Compound, Space group, System, Method, Result
Ag3NbTe2S2, Cmm2, -, r2SCAN meta-GGA, powder SHG coefficient 10.5 pm/V; largest nonlinear optical coefficient d with fundamental and second harmonic polarised in the same direction 15.6 pm/V; nonlinear optical Miller delta δM 0.079 pm/V
Y2Cu2O5, Pnma, at 300 kelvin, r2SCAN meta-GGA, percentage ratio of third-order to harmonic forces under classical thermal sampling 18; percent of heat-carrying phonon scattering due to four-phonon processes 4; percent of lattice heat conduction due to interband phonon tunneling 7